Computed values

According to r2SCAN meta-GGA, trigonal Hf12Ti5N18 (space group P-3m1, trigonal) has a net spin moment of 0.0 μB per atom.
At the r2SCAN meta-GGA level, hexagonal ordered Ta0.5Nb0.5B2 (space group P6/mmm, hexagonal) shows a volume per atom of 9 Å³ per atom.
According to r2SCAN+U, orthorhombic Mn4Sb2O9 (space group Pbcn, orthorhombic) has a ΔHf of -1.9 eV/atom.
According to r2SCAN+U, cubic Mg6VO8 (space group Fm-3m, cubic) has a calculated density of 3.64 g/cm3 and an E_compound − E_competing phases of 25 meV/atom.